gaseous 2,2,6,6-tetramethyl-3,5-heptanedione (enol) (Hthd), C atom (bonded to 4 C; C-C 1.51 to 1.54 Å), isolated molecule by r2SCAN ΔSCF on r2SCAN+rVV10 geometries => core-level C 1s binding energy (from the vacuum level, calibrated to one measured line) 290.98 eV, core-level C 1s binding-energy shift (relative to C bonded to 4 H in gaseous CH4) 0.14 eV, initial-state part of the C 1s shift (relative to C bonded to 4 H in gaseous CH4) 1.44 eV, final-state (screening) part of the C 1s shift (relative to C bonded to 4 H in gaseous CH4) -1.30 eV
bare AlN(10-10), C atom (in C2H7Si; bonded to 3 H and Si; one of 2 alike) of reacted SiHMe3 (split into C2H7Si (on Al and N) and CH3 (on Al)), coverage 1.08 per nm² by PBEsol ΔSCF on r2SCAN+rVV10 geometries (remark: its lab check passed, but had no case like this; other products may be lower) => core-level C 1s binding energy (from the vacuum level of the adsorbate-free surface, calibrated to one measured line) 289.21 eV
hydroxylated α-Al2O3(0001) surface with 15.3 bridging OH groups per nm², C atom (bonded to 3 H and C; one of 3 alike) of intact adsorbed AlEt3, coverage = 0.73/nm2 by HSE06 ΔSCF on r2SCAN+rVV10 geometries (remark: its lab check passed, but had no case like this) => core-level C 1s binding energy (from the vacuum level of the adsorbate-free surface, calibrated to one measured line) 288.61 eV
amorphous SiO2 with 4.1 Si-CH3 groups/nm², surface C atom (bonded to 3 H, and to F of the adsorbate; 2.0 Å below the adsorbate-free surface's top heavy atom) beside reacted ClF3 (split into ClF (with no bond to the surface), CH3F (with CH3 from the slab, with no bond to the surface) and F (on Si)), coverage = 0.69/nm2 by HSE06 ΔSCF on r2SCAN+rVV10 geometries (remark: its lab check passed, but had no case like this; one small patch, and a learned potential made the glass; other products may be lower) => core-level C 1s binding energy (from the vacuum level of the adsorbate-free surface, calibrated to one measured line) 291.77 eV